When a Ga atom (with a share of the trapped electrons; neighbours O at 1.87, 1.93, 1.98 and 2.24 Å; nearest metal In at 2.58 Å; 1.64 Å from the defect) at an O vacancy (charge 0; the missing O was bonded to 1 In, 2 Ga and 1 Zn; nearest metals In at 1.6 Å, Ga at 1.6 Å, Ga at 2.7 Å, Zn at 3.1 Å and Ga at 3.2 Å) in amorphous indium gallium zinc oxide with an atomic ratio of In:Ga:Zn = 3:2:1 is calculated with r2SCAN (remark: such values missed their lab check; a learned potential made the glass; the structure isn't a minimum in HSE06; the sign means little, as η is near 1), the quadrupole coupling C_Q of ⁷¹Ga is 13.3 MHz and the field-gradient asymmetry η is 0.96.